Computed values

compound, symmetry, system, method, remark, result, experiment
MgZrN2, R-3m, holes, HSE06+SOC, -, maximum PF/τ at 300 K 20 ×10¹⁰ W/(m K² s); maximum PF/τ at 600 K 48 ×10¹⁰ W/(m K² s); maximum PF/τ at 900 K 83 ×10¹⁰ W/(m K² s), -
low cordierite Mg2Al4Si5O18, -, -, DFT (r2SCAN), -, F_vib(50 K) 96 meV atom⁻¹; F_vib(100 K) 96 meV atom⁻¹; F_vib(200 K) 90 meV atom⁻¹; F_vib(298 K) 78 meV atom⁻¹; F_vib(600 K) 13 meV atom⁻¹; F_vib(1000 K) -125 meV atom⁻¹, -
Ca4AsNTe, No. 63, 300 K, r2SCAN+rVV10, -, lattice thermal conductivity κ_L of an individual 100 nm crystallite along the a axis 1.6 W/(m K); grain-interior phonon thermal conductivity parallel to b at 100 nm grain size 0.74 W/(m K); κ_L ∥ c (within one 100 nm grain) 1.8 W/(m K), -
double perovskite Gd2ZnTiO6, -, -, DFT (r2SCAN), -, Gd-projected ⟨ω_ph⟩ 127 1/cm; Zn-projected ⟨ω_ph⟩ 176 1/cm; Ti-projected ⟨ω_ph⟩ 318 1/cm; O-projected ⟨ω_ph⟩ 406 1/cm, -
Zr4O5N2, No. 108, -, DFT (r2SCAN), -, F_vib(50 K) 70 meV atom⁻¹; F_vib(100 K) 69 meV atom⁻¹; F_vib(200 K) 62 meV atom⁻¹; F_vib(298 K) 48 meV atom⁻¹; F_vib(600 K) -31 meV atom⁻¹; F_vib(1000 K) -190 meV atom⁻¹, -
CsCl-type iron rhodium, -, -, DFT (r2SCAN), -, "highest phonon frequency ω_max 274 1/cm; average phonon frequency ⟨ω⟩ 181 1/cm; Debye temp. (from avg. phonon frequency) 347 K; width of the largest phonon bandgap 0 1/cm; vibrational zero-point energy 33.7 meV atom⁻¹; constant-volume specific heat (Cv, 298 K) 0.294 J/(g K)", -
Sc3GaO6, No. 148, -, DFT (r2SCAN), -, average linear coefficient of thermal expansion (CTE) at 100 K 1.7 ppm/°C; average linear coefficient of thermal expansion (CTE) at 200 K 5.0 ppm/°C; average linear coefficient of thermal expansion (CTE) at 300 K 6.8 ppm/°C; average linear coefficient of thermal expansion (CTE) at 400 K 7.7 ppm/°C; average linear coefficient of thermal expansion (CTE) at 500 K 8.1 ppm/°C; average linear coefficient of thermal expansion (CTE) at 700 K 8.6 ppm/°C, -
Cs2Cr2USe6, No. 12, 600 K, r2SCAN+rVV10, -, "κ_L along a 0.90 W/(m K); κ_ph ∥ b 0.83 W/(m K); κ_L,c 0.46 W/(m K)", -
lanthanum dititanate, No. 12, mobile electrons, r2SCAN+SOC, -, absolute Seebeck coefficient S(T = 600 K) at doping level N = 1e+18 cm⁻³ -802 uV/K; absolute Seebeck coefficient S(T = 600 K) at doping level N = 1e+19 cm⁻³ -604 uV/K; absolute Seebeck coefficient S(T = 600 K) at doping level N = 1e+20 cm⁻³ -406 uV/K; absolute Seebeck coefficient S(T = 600 K) at doping level N = 1e+21 cm⁻³ -208 uV/K, -
CaNiRuO6, No. 5, 300 K, r2SCAN+U, -, median speed of the phonons responsible for heat conduction along the hardest heat-flow direction 1.9 km/s; median relaxation time of heat-carrying phonons along the lowest-κ direction 6.8 ps, -
Cu2HgGeTeSe3, No. 8, p-type conduction, r2SCAN+SOC, "The undoped crystal's own electrons and holes change the coefficient by 10 μV/K or more up to 10¹⁹ per cm³ at 300 K, up to 10²⁰ at 600 K and up to 10²⁰ at 900 K, and the second set's often at heavier doping and lower temperature too. Those values, of which some even have their sign reversed, hang on the overlap, and on giving electrons and holes the same relaxation time. r2SCAN can close a real gap. HSE06 gives these bands a gap of 0.38 eV", maximum power factor divided by relaxation time at 300 K with a Seebeck coefficient magnitude of at least 100 μV/K 6.2 ×10¹⁰ W/(m K² s), -
Ga2TiO5, No. 4, -, DFT (r2SCAN), -, largest component of the Pockels tensor 1.46 pm/V; largest product of the cubed refractive index and the Pockels coefficient 13.1 pm/V; largest n³r divided by the dielectric constant along the field 0.84 pm/V, -
La3BiO3, No. 12, mobile electrons, r2SCAN+SOC, "The undoped crystal's own electrons and holes change the coefficient by 10 μV/K or more up to 10¹⁸ per cm³ at 600 K and up to 10²⁰ at 900 K, and the second set's often at heavier doping and lower temperature too. Those values, of which some even have their sign reversed, hang on the gap, and on giving electrons and holes the same relaxation time. r2SCAN usually makes a gap too narrow. HSE06 gives these bands a gap of 0.89 eV", maximum PF/τ at 300 K 12 ×10¹⁰ W/(m K² s); maximum PF/τ at 600 K 23 ×10¹⁰ W/(m K² s); maximum PF/τ at 900 K 29 ×10¹⁰ W/(m K² s), -
KIn(CO3)2, No. 148, -, DFT (r2SCAN), -, rms vibrational amplitude of potassium in the c direction at 298 K 0.113 Å; √⟨u_⊥c²⟩ of K at 298 K 0.131 Å; rms vibrational amplitude of indium in the c direction at 298 K 0.111 Å; √⟨u_⊥c²⟩ of In at 298 K 0.082 Å; rms vibrational amplitude of carbon in the c direction at 298 K 0.111 Å; √⟨u_⊥c²⟩ of C at 298 K 0.089 Å, -
Y4AgBiS8, No. 160, -, r2SCAN and r2SCAN+rVV10, -, largest component of the Pockels tensor 3.74 pm/V; largest product of the cubed refractive index and the Pockels coefficient 57.4 pm/V; largest n³r divided by the dielectric constant along the field 3.89 pm/V, -
BiAsSe3, R3m, -, r2SCAN+rVV10, -, volume 26.0 Å³/atom, -
YBi2O4I, No. 123, -, DFT (r2SCAN), -, energy above the convex hull 0.0 meV atom⁻¹; cohesive energy of the solid 4.76 eV/atom; ρ_calc 7.83 g/cm3; DFT+SOC formation energy -1.980 eV/atom, -
ZnGeAsP, R3m, holes, r2SCAN+SOC, "The undoped crystal's own electrons and holes change the coefficient by 10 μV/K or more up to 10²⁰ per cm³ at 300 K, up to 10²⁰ at 600 K and up to 10²⁰ at 900 K, and the second set's often at heavier doping and lower temperature too. Those values, of which some even have their sign reversed, hang on the overlap, and on giving electrons and holes the same relaxation time. r2SCAN can close a real gap. HSE06 gives these bands a gap of 0.04 eV", absolute Seebeck coefficient S(T = 900 K) at doping level N = 1e+18 cm⁻³ -71 uV/K; absolute Seebeck coefficient S(T = 900 K) at doping level N = 1e+19 cm⁻³ -66 uV/K; absolute Seebeck coefficient S(T = 900 K) at doping level N = 1e+20 cm⁻³ -5 uV/K; absolute Seebeck coefficient S(T = 900 K) at doping level N = 1e+21 cm⁻³ 84 uV/K, -
BaYTe2F, No. 123, -, r2SCAN+rVV10, -, highest phonon frequency ω_max 489 1/cm; highest zone-centre LO frequency 442 1/cm; average phonon frequency ⟨ω⟩ 125 1/cm; Debye temp. (from avg. phonon frequency) 241 K; width of the largest phonon bandgap 148 1/cm; vibrational zero-point energy 23.3 meV atom⁻¹, -
samarium tribromide, No. 63, 300 K, r2SCAN+rVV10, -, "median phonon group velocity (heat-carrying modes, κ_max direction) 1.6 km/s; κ-weighted median phonon lifetime for transport along the most conductive direction 8.7 ps", -
NaYMgWO6, No. 4, mobile electrons, HSE06+SOC, "The electrons are so heavy that they may hop rather than move in bands, which the calculation assumes", maximum PF/τ at 300 K 7.3 ×10¹⁰ W/(m K² s); maximum PF/τ at 600 K 11 ×10¹⁰ W/(m K² s); maximum PF/τ at 900 K 11 ×10¹⁰ W/(m K² s), -
Y2SiO4(CO3), No. 2, 300 K, DFT (r2SCAN), -, phonon frequency below which 50% of the heat is carried 70 1/cm; phonon frequency below which 90% of the heat is carried 197 1/cm, -
cubic sodium wolframate, -, -, DFT (r2SCAN), -, ε_s 5.6, "static permittivity 5.8 (ceramic, microwave frequency, cold sintered, over 92% dense)"
ErCrO4, No. 98, -, r2SCAN+U and HSE06, signs depend on the cell's orientation, piezoelectric coefficient e14 -0.14 C m⁻², -